At the r2SCAN level, a neutral tantalum vacancy defect in TiTaNbCo₉ in P4mm, tetragonal (simulation box of 48 atoms) shows a density of states N(E) averaged over approximately E_F ± 0.4 eV of 0.718 states/eV per atom, a spin polarization near the Fermi level of -83.88 %, a total spin magnetic moment of the cell of 30 Bohr magnetons and a maximum site-projected spin moment of 1.408 Bohr magnetons. At the HSE06 level, Zr substituting for Ti (site 1 of 6) in Ti6V2CN3 in Cm (1 in 18) shows a density of states N(E) averaged over approximately E_F ± 0.4 eV of 0.430 states/eV per atom. According to HSE06+D3(BJ), a lanthanum atom occupying a titanium lattice site in TiS₃ (titanium trisulfide) in P2₁/m, monoclinic (site fraction 1/8) has an energy of substitution of 0.12 eV. According to PBEsol, ZrAgInSn in Pmmm, orthorhombic has a density of states N(E) averaged over approximately E_F ± 0.4 eV of 0.389 states/eV per atom and a formation energy referenced to the P4/mmm phases of ZrAgIn₂ and ZrAgSn₂ of -18.30 meV atom⁻¹. According to PBEsol, a silver atom occupying a copper lattice site in LaCu₂O₄ in I4₁/a, tetragonal (site fraction 1/8) has a density of states N(E) averaged over approximately E_F ± 0.4 eV of 0.396 states/eV per atom, a spin polarization near the Fermi level of 10.12 %, a total spin magnetic moment of the cell of 3.241 Bohr magnetons and a maximum site-projected spin moment of 0.288 Bohr magnetons. According to PBEsol, a (100) slab of Sr₂CeO₄ (distrontium cerate) in Pbam, orthorhombic (9.1 Å thick) has an ionization potential of 4.98 eV. At the HISS level, the Hf₃NbAl₂C₂ (11-20) surface in P3m1, trigonal (8.0 Å thick) (remark: doubtful: it includes the strain energy of another functional's geometry) shows a specific surface energy of 2.61 J/m². At the HSE06 level, a gold atom occupying a mercury lattice site (site 3 of 3) in Hg₃Zn₃SeTe₅ in Pm, monoclinic (site fraction 1/6) (remark: doubtful) shows a total spin magnetic moment of the cell of 0.000 Bohr magnetons and a maximum site-projected spin moment of 0.000 Bohr magnetons. At the PBEsol level, Li₂CdSiTe₄ in I-42m, tetragonal (remark: doubtful) shows a directionally averaged hole effective mass (harmonic mean) of 0.372 m0. According to PBEsol, a neutral native rubidium interstitial in Rb₂GeF₆ (rubidium hexafluorogermanate) in P6₃mc, hexagonal (simulation box of 36 atoms) (remark: doubtful) has a total spin magnetic moment of the cell of 0.423 Bohr magnetons and a maximum site-projected spin moment of 0.121 Bohr magnetons. At the r2SCAN+rVV10 level, the Fe₅Co₄Ni (101) surface in P4/m, tetragonal (10.3 Å thick) shows a work function φ of 4.18 eV. At the LDA level, a neutral scandium vacancy defect (site 3 of 3) in Sc₅AuAl₄ in P4/mmm, tetragonal (relative to the pure elements, supercell of 40 atoms) (remark: doubtful: it includes the strain energy of another functional's geometry) shows an E_f of 1.63 eV.